{"formula": "MgSeO4", "sg": "I-4", "case": "(100) surface, 10.8 Å film", "xc": "r²SCAN", "ionization energy [eV]": 8.85}
{"formula": "FeNb₅", "sg": "No. 12", "xc": "PET-OMat-S (machine-learned potential)", "bulk modulus [GPa]": 180}
{"formula": "Sb₆STe₈", "sg": "No. 8", "xc": "PET-OMAD-S+D3(BJ) (machine-learned potential)", "remark": "without LO-TO splitting", "highest zone-center phonon frequency [cm-1]": 212}
{"formula": "AgAuS2", "sg": "P-1", "xc": "r²SCAN", "lattice constant a [Å]": 3.524, "lattice constant b [Å]": 4.316, "lattice constant c [Å]": 6.502}
{"formula": "TaTi(001) surface", "sg": "No. 129", "case": "6.4 Å film", "xc": "r²SCAN", "mean distance to the nearest neighbour [Å]": 2.782, "distance between the film's outermost nuclei [Å]": 4.622, "shortest distance between two atoms [Å]": 2.782}
{"formula": "Li2IrSi3", "sg": "P63/mmc", "case": "neutral Si-on-Li antisite, 36-atom cell", "xc": "r²SCAN", "mean outward shift of the defect site's first shell of neighbours [Å]": -0.003, "largest shift of a host atom [Å]": 0.295}
{"formula": "Ni₅Mo(100) surface", "sg": "No. 65", "case": "7.1 Å film", "xc": "GGA-PBEsol", "surface energy [J/m2]": 2.78}
{"formula": "Zr₂Si (dizirconium silicide)", "sg": "No. 157", "xc": "DFT-LDA", "density of states within about 0.4 eV of the Fermi level [states/eV per atom]": 0.847}